Q: What does PBEsol give for a (110)-oriented surface of Ba₄SrAu₅ intermetallic (space group P4/mmm, #123) (11.0 Å film)?
A: The vacuum work function is 2.42 eV.

Q: What does PBEsol give for a thin film exposing the (100) face of Ti₃GaAl₂ intermetallic (about 8 Å thick ({112} on the underlying tetragonal axes), with Sn for the outermost Al)?
A: The vacuum work function is 4.13 eV.